CrGe2K3O7 (C2/c) / PBE+U / energy of formation: -2.10 eV per atom
ordered Sn0.125Ge0.125Si0.75 (Amm2) / PBE / volume: 22.5 Å³ per atom
CN4Nb3Ta2 (Amm2) / PET-OMat-S (machine-learned potential) / volume: 11.2 Å³ per atom
N2OTi2 (Cmc2_1) / PW91 / computed smallest direct gap: 2.224 eV